[LDA] alpha-TiO(010) (C2/m), slab thickness = 6.1 Å: nearest-neighbor distance averaged over all atoms = 1.980 Å, height difference between the highest and lowest nuclei in the film = 4.570 Å, shortest interatomic distance d_min = 1.933 Å
[PBEsol] RuCoSi2, (001) film, about 9 Å thick, with Ni for the outermost Ru: nearest-neighbor distance averaged over all atoms = 2.306 Å, thickness excluding van der Waals radii = 7.302 Å, shortest interatomic distance between a substituted site and the remainder of the film = 2.278 Å
[PBE] B2 MgAu(110) (Pm3̄m), slab thickness = 4.7 Å: nearest-neighbor distance averaged over all atoms = 2.800 Å, height difference between the highest and lowest nuclei in the film = 2.373 Å, shortest interatomic distance d_min = 2.800 Å
[PBE] MnSb4, (110) film, about 8 Å thick, with Bi for the outermost Sb: nearest-neighbor distance averaged over all atoms = 2.738 Å, thickness excluding van der Waals radii = 7.675 Å, shortest interatomic distance between a substituted site and the remainder of the film = 2.817 Å
[r2SCAN] γ-P₃N₅(100) (Imm2), slab thickness = 6.5 Å: nearest-neighbor distance averaged over all atoms = 1.619 Å, height difference between the highest and lowest nuclei in the film = 5.511 Å, shortest interatomic distance d_min = 1.537 Å
[PBEsol] rhombohedral HfSiC₂(112̄0) (R3m), slab thickness = 11.5 Å: nearest-neighbor distance averaged over all atoms = 1.932 Å, height difference between the highest and lowest nuclei in the film = 10.21 Å, shortest interatomic distance d_min = 1.811 Å
[PBE] trigonal CaInAl₂As(112̄0) (P3m1), slab thickness = 4.4 Å: nearest-neighbor distance averaged over all atoms = 2.684 Å, height difference between the highest and lowest nuclei in the film = 3.526 Å, shortest interatomic distance d_min = 2.536 Å
[PBEsol] rhombohedral TiAlO₃(112̄0) (R3c), slab thickness = 5.0 Å: nearest-neighbor distance averaged over all atoms = 1.844 Å, height difference between the highest and lowest nuclei in the film = 4.051 Å, shortest interatomic distance d_min = 1.791 Å
[PBEsol] AgIn, (100) thin film, slab thickness of about 7 Å, indexed in the ordered cell, In atoms nearest the surface replaced with Sn: nearest-neighbor distance averaged over all atoms = 2.877 Å, thickness excluding van der Waals radii = 5.150 Å, shortest interatomic distance between a substituted site and the remainder of the film = 2.938 Å
[PBE+D3(BJ)] monoclinic ZrSnS₄ (P2/m), 2D form, thickness of 4 layers: nearest-neighbor distance averaged over all atoms = 2.554 Å, thickness excluding van der Waals radii = 20.25 Å, average spacing between adjacent layers = 5.766 Å
[PBEsol] YIn₃, (111) thin film, thickness ≈ 10 Å, Al substituted for the outermost In: nearest-neighbor distance averaged over all atoms = 3.018 Å, thickness excluding van der Waals radii = 7.728 Å, shortest interatomic distance between a substituted site and the remainder of the film = 3.104 Å
[PBEsol] cubic Ti(110) (Fm3̄m), slab thickness = 14.3 Å: nearest-neighbor distance averaged over all atoms = 2.791 Å, height difference between the highest and lowest nuclei in the film = 12.65 Å, shortest interatomic distance d_min = 2.730 Å